Computed values

formula; theory; interface energy [J/m²]
Ag/AlN(10-10) Schottky contact; r2SCAN meta-GGA; 2.08
LaS/Si(001) Schottky contact; r2SCAN meta-GGA; 1.05
TaRu on AlSb(001); r2SCAN meta-GGA; -0.28
Ta2AlC/AlP(001) Schottky contact; r2SCAN meta-GGA; 0.62
Ta2Si/Si(001) Schottky contact, with interfacial Hf; r2SCAN meta-GGA; 1.16
YH2/ZnS(001) Schottky contact; r2SCAN meta-GGA; -1.03
ZrRu2/AlN(0001) Schottky contact; r2SCAN meta-GGA; 1.43
HfSi/Si(001) Schottky contact, with interfacial In; r2SCAN meta-GGA; 1.79